{"compound": "trigonal SrMg2As2", "space_group": "No. 164", "method": "r2SCAN+rVV10", "E_above_hull [meV per atom]": 0.0, "atomization energy per atom [eV/atom]": 3.50, "density [g/cm3]": 3.83}
{"compound": "orthorhombic Ca3Sn2O7(100) slab", "space_group": "No. 36", "system": "outermost layer O, subsurface Ca, from the bulk band edges", "method": "r2SCAN meta-GGA", "electron affinity (EA) [eV]": 1.66}